Simulation summary

1. rhombohedral Co₄Mn₃Si (01-15) surface (space group R-3m): DFT (r2SCAN) γ_surf 2.58 J m-2
2. tetragonal In₃AgP₂Se₂ (001) surface (space group P-4m2): DFT (r2SCAN) (remark: may be polar) γ_surf 0.86 J m-2
3. alpha-Co (10-11) surface (space group P6₃/mmc): DFT (r2SCAN) γ_surf 2.46 J m-2; vs experiment: Co (β (HCP), P63/mmc): mean surface energy 2.1 J/m²
4. tetragonal Mn₃Ta₅ (001) surface (space group P4/mmm), nonmagnetic calculation: DFT (r2SCAN) γ_surf 3.32 J m-2
5. CaNiPd3O8 (space group R-3m), (0001) surface: DFT (r2SCAN) (remark: may be polar) γ_surf 1.10 J m-2
6. Ho4RhTl (space group F-43m), (311) surface: DFT (r2SCAN) γ_surf 1.24 J m-2
7. hexagonal Co₆LiGe₆ (20-23) surface (space group P6/mmm): DFT (r2SCAN) γ_surf 1.64 J m-2
8. orthorhombic NbIBr₃ (110) surface (space group Immm): r²SCAN+rVV10 γ_surf 0.27 J m-2
9. rhombohedral RuNb₄ (10-17) surface (space group R-3m): DFT (r2SCAN) γ_surf 2.74 J m-2
10. orthorhombic OsTi₅ (150) surface (space group Cmmm): DFT (r2SCAN) γ_surf 2.25 J m-2
11. tetragonal InSb₂Te (110) surface (space group P4/mmm): DFT (LDA) γ_surf 0.36 J m-2
12. tetragonal ordered Ge₀.₅Si₀.₅S₂ (110) surface (space group I-4): r²SCAN+rVV10 γ_surf 0.66 J m-2